DFT results

1. BaPbTe2 [R3m]: DFT (LDA) me* 0.21 m_e
2. ordered Ga0.2Al0.8P [I-4]: BEEF-vdW (remark: doubtful) me* 0.36 m_e
3. HgCN2 [R-3m]: DFT-PBEsol me* 0.51 m_e
4. PbSi4C5 [I-4m2]: mBJ me* 0.36 m_e
5. ZnNiO2 [Pmmm]: N12 me* 1.13 m_e
6. MgZn3SeTe2S [Pm]: DFT-HSE06 me* 0.16 m_e
7. LiTaTe2 [P63/mmc]: DFT-r2SCAN me* 0.45 m_e
8. ZnHgGe2O6 [R3]: HSE12+SOC me* 0.22 m_e
9. NaBC [P-6m2]: mBEEF me* 0.37 m_e
10. KHBrI [Pm]: PBEsol+D3(BJ) me* 0.36 m_e
11. TeSePtS6 [Cm]: HSE06+D3(BJ) me* 0.52 m_e
12. YScGaN3 [P3m1]: TASK me* 0.40 m_e
13. ordered SnS0.25Se0.5Te0.25 [R3m]: DFT-HSE06 (remark: doubtful: the cells may differ in a second way, such as a distortion that only some of them made, so their differences needn't come from the stated change) me* 0.19 m_e
14. Ba2AuO2Cl [R-3m]: DFT (LDA) me* 0.69 m_e
15. Ga3SnCN3 [Pm]: DFT-r2SCAN me* 0.15 m_e
16. Mg2SnGeAs4 [I-4]: SCAN+rVV10 me* 0.09 m_e
17. Zn2SnTe2Se2 [P2]: DFT-HSE06 (remark: doubtful) me* 0.25 m_e
18. Fr3Cs3H2Cl4 [C2/m]: OFR2 me* 0.49 m_e
19. RbSr2TaO5 [Immm]: DFT-PBEsol (remark: doubtful: two programs disagree under PBEsol) me* 1.42 m_e
20. Be2Zn3S4Se [I-4m2]: DFT-PBEsol me* 0.48 m_e
21. Cs2PtP2 [Cmcm]: DFT-HSE06 me* 0.64 m_e
22. Mg2SnGe2O8 [C2/m]: DFT-PBEsol me* 0.31 m_e
23. PbZrF6 [Fm-3m]: TASK me* 2.69 m_e
24. Ba2SH2 [P-3m1]: DFT-PBEsol me* 0.67 m_e